Calculated properties

AlN(101̄0) with every top-layer Al capped by one OH group and every top-layer N capped by one H, recoil ejection of N from the surface, kick along the outward normal to the N atom, which has 4 N-Al bonds to the surface and lies 3.08 Å below the highest atom, 0.93 nm² cell at 0 K
functional: DFT (r2SCAN)
mean length of its N-Al bonds to the surface (before the kick): 1.88 Å
Bader charge of the kicked N (before the kick): -2.39 e
mean Bader charge of the Al bonded to it (before the kick): 2.41 e